Computed values

With r²SCAN+rVV10, we obtain for amorphous Si69Mg31 oxynitride with 64% N (remark: a learned potential made the glass; this method failed its lab check; its conductivities tend to be low) a Allen-Feldman thermal conductivity at 300 K of 1.24 W/(m K) and a thermal diffusivity at 300 K of 0.570 mm²/s.
With r²SCAN+rVV10, we obtain for amorphous 38.9In2O3·51.4SnO2·9.7GeO2 (remark: a learned potential made the glass; this method failed its lab check; its conductivities tend to be low) a Allen-Feldman thermal conductivity at 300 K of 0.786 W/(m K) and a thermal diffusivity at 300 K of 0.318 mm²/s.
Calculations on amorphous Ge35As31Te34 with r²SCAN+rVV10 (remark: a learned potential made the glass; this method failed its lab check; its conductivities tend to be low) yield a Allen-Feldman thermal conductivity at 300 K of 0.166 W/(m K) and a thermal diffusivity at 300 K of 0.120 mm²/s.
With r²SCAN+rVV10, we obtain for amorphous In42Zn35Ga23 oxide (remark: a learned potential made the glass; this method failed its lab check; its conductivities tend to be low) a Allen-Feldman thermal conductivity at 300 K of 0.779 W/(m K) and a thermal diffusivity at 300 K of 0.298 mm²/s.
With r²SCAN+rVV10, we obtain for a-Zn-In-Sn-O (cation ratio Zn:In:Sn = 50:40:10) (remark: a learned potential made the glass; this method failed its lab check; its conductivities tend to be low) a Allen-Feldman thermal conductivity at 300 K of 0.771 W/(m K) and a thermal diffusivity at 300 K of 0.298 mm²/s.
With r²SCAN+rVV10, we obtain for amorphous Ge34Te66 (remark: a learned potential made the glass; this method failed its lab check; its conductivities tend to be low) a Allen-Feldman thermal conductivity at 300 K of 0.140 W/(m K) and a thermal diffusivity at 300 K of 0.115 mm²/s.
With r²SCAN+rVV10, we obtain for amorphous Ge23Sb28P14Te35 (remark: a learned potential made the glass; this method failed its lab check; its conductivities tend to be low) a Allen-Feldman thermal conductivity at 300 K of 0.164 W/(m K) and a thermal diffusivity at 300 K of 0.125 mm²/s.
Calculations on amorphous 83SiO2·17K2O with r²SCAN+rVV10 (remark: a learned potential made the glass; this method failed its lab check; its conductivities tend to be low) yield a Allen-Feldman thermal conductivity at 300 K of 0.638 W/(m K) and a thermal diffusivity at 300 K of 0.389 mm²/s.
Calculations on amorphous Si73C14H13 (at.%, 2.281 g/cc) with r²SCAN+rVV10 (remark: a learned potential made the glass; this method failed its lab check; its conductivities tend to be low) yield a Allen-Feldman thermal conductivity at 300 K of 0.669 W/(m K) and a thermal diffusivity at 300 K of 0.378 mm²/s.
With r²SCAN+rVV10, we obtain for amorphous 76.2TiO2·10.5Nb2O5·13.3HfO2 (remark: a learned potential made the glass; this method failed its lab check; its conductivities tend to be low) a Allen-Feldman thermal conductivity at 300 K of 1.03 W/(m K) and a thermal diffusivity at 300 K of 0.403 mm²/s.
Calculations on amorphous Si64Ca23Zr13 oxynitride with 44% N with r²SCAN+rVV10 (remark: a learned potential made the glass; this method failed its lab check; its conductivities tend to be low) yield a Allen-Feldman thermal conductivity at 300 K of 0.898 W/(m K) and a thermal diffusivity at 300 K of 0.431 mm²/s.
Calculations on amorphous Sb60Te40 with r²SCAN+rVV10 (remark: a learned potential made the glass; this method failed its lab check; its conductivities tend to be low) yield a Allen-Feldman thermal conductivity at 300 K of 0.167 W/(m K) and a thermal diffusivity at 300 K of 0.141 mm²/s.
With r²SCAN+rVV10, we obtain for amorphous 57SiO2·29HfO2·14PbO (remark: a learned potential made the glass; this method failed its lab check; its conductivities tend to be low) a Allen-Feldman thermal conductivity at 300 K of 0.529 W/(m K) and a thermal diffusivity at 300 K of 0.277 mm²/s.
Calculations on amorphous Si35N33H21C11 at 2.658 g/cm³ with r²SCAN+rVV10 (remark: a learned potential made the glass; this method failed its lab check; its conductivities tend to be low) yield a Allen-Feldman thermal conductivity at 300 K of 1.15 W/(m K) and a thermal diffusivity at 300 K of 0.558 mm²/s.
Calculations on amorphous Si21Te49Se30 with r²SCAN+rVV10 (remark: a learned potential made the glass; this method failed its lab check; its conductivities tend to be low) yield a Allen-Feldman thermal conductivity at 300 K of 0.117 W/(m K) and a thermal diffusivity at 300 K of 0.103 mm²/s.
Calculations on amorphous Ge15Te50S35 with r²SCAN+rVV10 (remark: a learned potential made the glass; the alloy has partly unmixed; this method failed its lab check; its conductivities tend to be low) yield a Allen-Feldman thermal conductivity at 300 K of 0.143 W/(m K) and a thermal diffusivity at 300 K of 0.118 mm²/s.